{"compound": "a free-standing (-111) film of 6 cation layers cut from monoclinic (P21/c) ZrO2", "system": "bare, doped with 1 N for O and 1 F for O per 44 Å² cell, dopants in the second cation layer", "method": "one-shot HSE06 on r2SCAN+rVV10 orbitals and geometries", "remark": "not checked against measurements; the k-mesh can miss a band edge", "IE (dopant-side face) [eV]": 7.68, "ionization potential on the side away from the dopants [eV]": 7.60, "depth of the conduction band minimum below the vacuum level of the face near the dopants [eV]": 2.59, "EEA at the face opposite the dopant side [eV]": 2.50, "theoretical band gap (counting any surface states) [eV]": 5.09}